Formula	Space group	Theory	Result	lab value
Ba4RhSb	C2/c, no. 15	r²SCAN	density of states at the Fermi energy including spin-orbit interaction 0.64 per eV per atom	-
alpha-PbO2-type manganous fluoride	-	r2SCAN+U	B/G 3.17; longitudinal sound velocity 5.36 km s⁻¹; transverse speed of sound 2.52 km s⁻¹; v_m 2.84 km s⁻¹; characteristic Debye temperature Θ 361 K; minimal lattice thermal conductivity (k_min) 1.1 W/(m·K)	MnF2 (rutile, P42/mnm): longitudinal speed of sound 5.71 km/s (polycrystal), transverse speed of sound 2.804 km/s (298 K, isotropic Hill average from single-crystal elastic constants, resonance), Debye temperature 397.6 K (298 K, from elastic constants, from Hill average sound velocities at room temperature, resonance)